Calculated properties

Al3Ga2PtSc3 [P-62m, no. 189], neutral scandium-on-gallium antisite (Sc_Ga), supercell size: 27 atoms, reference: pure elements by HSE06 (remark: doubtful: it includes the strain energy of another functional's geometry) -> defect formation energy 4.1 eV